| compound | functional | remark | result |
|---|---|---|---|
| coherently strained Hf film on a WS2 monolayer | DFT-PBEsol | the same calculation in r2SCAN+rVV10 missed its lab check on wetting | film growth energy per atom for ML 1 with unstrained bulk metal as the reference (negative sign = wetting) 1.17 eV; per-atom energy of added monolayer 2 with the unstrained bulk metal as zero -0.24 eV; per-atom energy of added monolayer 3 with the unstrained bulk metal as zero 0.02 eV; areal energy cost of depositing the first monolayer from the bulk metal (negative if favorable) 2.19 J/m^2; first-layer binding energy per atom with respect to isolated gas-phase atoms (positive if bound) 5.89 eV |
| pseudomorphic Pd/Ti(0001) | DFT-PBEsol | the same calculation in r2SCAN+rVV10 missed its lab check on wetting; the slab's magnetism may be an artefact | film growth energy per atom for ML 1 with unstrained bulk metal as the reference (negative sign = wetting) -1.23 eV; per-atom energy of added monolayer 2 with the unstrained bulk metal as zero 0.33 eV; per-atom energy of added monolayer 3 with the unstrained bulk metal as zero 0.15 eV; areal energy cost of depositing the first monolayer from the bulk metal (negative if favorable) -2.71 J/m^2; first-layer binding energy per atom with respect to isolated gas-phase atoms (positive if bound) 5.68 eV; E_buried − E_overlayer per film atom, for the first monolayer under the top substrate layer 0.54 eV |